crystal; space group; system; theory; O–host binding energy for a single guest atom [eV]; volume occupied by a single inserted O atom [Å^3]; change in the cell's net magnetic moment due to a single oxygen interstitial [μB]
HfZr3N; Pmn2_1; oxygen in an interstitial position; DFT-r2SCAN; 5.90; -0.2; 0.00